Calculated properties

Crystal & Space group & Case & experiment & Functional & Result \\
\hline
TiWTc2 & Fm-3m & - & - & r2SCAN meta-GGA & average volume per atom 14.9 Å³ per atom \\
K6NiPtH2S4O12Cl4 & Cm & - & - & r2SCAN meta-GGA & average volume per atom 18.3 Å³ per atom \\
Ni₂(Se₂O₇)(SeO₄) & Amm2, no. 38 & (010)-oriented surface & - & r2SCAN+U+rVV10 & ionization energy (IE) calculated with a semilocal XC functional 9.10 eV; semilocal electron affinity χ = E_vac − EC 6.04 eV \\
Ba6Cd2As2S5 & R-3m & - & - & r2SCAN+rVV10 & density 4.88 g/cm3; energy relative to the most stable decomposition products 1 meV per atom; E_coh 4.40 eV/atom \\
FeTiMo15S31 & P1 & - & - & r2SCAN meta-GGA & bulk modulus B 47 GPa \\
spinel magnesium orthogermanate & - & - & shear modulus 110 GPa (spinel, single crystal, 298 K) & r2SCAN meta-GGA & shear modulus of elasticity 109 GPa; elastic modulus (E) 272 GPa \\
Sc₃Hf₄N₈ & R3̄m, no. 166 & - & - & r2SCAN+rVV10 & bulk modulus B 218 GPa \\
RhCuBe₂ & P4/mmm, no. 123 & - & - & r2SCAN meta-GGA & density 7.52 g/cm3; E_coh 4.66 eV/atom; density of states at the Fermi energy 0.19 per eV per atom \\
CaNiGe₃ & I4mm, no. 107 & - & - & r2SCAN meta-GGA & shear modulus of elasticity 39 GPa; elastic modulus (E) 102 GPa \\
Ni₇PtGa₁₆S₃₂ & C2/m, no. 12 & - & - & r2SCAN+U+rVV10 & average volume per atom 19.7 Å³ per atom \\
Mg₂Pt₅ & Ibam, no. 72 & - & - & r2SCAN meta-GGA & density 14.94 g/cm3; energy relative to the most stable decomposition products 170 meV per atom; E_coh 5.04 eV/atom; density of states at the Fermi energy 0.65 per eV per atom \\
scheelite-type rubidium perrhenate & - & - & - & r2SCAN meta-GGA & energy gain upon hole self-trapping 0.73 eV; separation between the STH level and the top of the valence band 2.16 eV \\